First-principles data

TiCuGaGe (space group Pmmm), (011) surface by DFT-r2SCAN -> surface energy per unit area 1.27 J m⁻²
Gd8Si8O27 (space group P1), (001) surface by DFT-r2SCAN (remark: may be polar) -> surface energy per unit area 0.89 J m⁻²
Ba-Pt-Al compound BaPtAl (space group P6̄m2), (101̄1) face by DFT-r2SCAN -> surface energy per unit area 0.63 J m⁻²
LaIr2Ga2 (space group P4/nmm), (100) surface by DFT-r2SCAN -> surface energy per unit area 1.47 J m⁻²
La-Co-Pt compound LaCo₃Pt₂ (space group P6/mmm), (202̄1) face by DFT-r2SCAN -> surface energy per unit area 1.48 J m⁻²
Ti3P-type Nb3Si (space group P42/n), (100) surface by DFT-r2SCAN -> surface energy per unit area 2.56 J m⁻²
Ir-Pt-Be-Ga compound Ir₈Pt₂Be₃Ga₇ (space group P4mm), (001) face by DFT-r2SCAN -> surface energy per unit area 1.67 J m⁻²
Mg3B2N4 (space group Ccce), (001) surface by DFT-r2SCAN (remark: perhaps lowered by a distortion) -> surface energy per unit area 0.87 J m⁻²
NiAlSi (nickel aluminum silicide) (space group R3̄m), (011̄5) face, spin-restricted by DFT-r2SCAN -> surface energy per unit area 1.75 J m⁻²
Ta3BeB5 (space group P-62m), (11-21) surface by DFT-r2SCAN -> surface energy per unit area 2.25 J m⁻²
Ni-Pd compound NiPd₅ (space group P4/mmm), (100) face by DFT-r2SCAN -> surface energy per unit area 1.81 J m⁻²
Ba1 C4 F1 K9 N8 O1 (010) surface (space group P2) by DFT-r2SCAN -> surface energy per unit area 0.25 J m⁻²
C2 La2 N8 Sc5 Zr3 (100) surface (space group Cm) by DFT-r2SCAN -> surface energy per unit area 0.45 J m⁻²
CsMo₄N₅ (cesium molybdenum nitride) (space group P4/mmm), (001) face by DFT-r2SCAN -> surface energy per unit area 0.36 J m⁻²
Ba-Y-Pt compound BaYPt₂ (space group Pmmn), (001) face by DFT-r2SCAN -> surface energy per unit area 0.23 J m⁻²
Lu-Cu-Al compound Lu₂CuAl₃ (space group R3̄m), (213̄1) face by DFT-r2SCAN -> surface energy per unit area 1.58 J m⁻²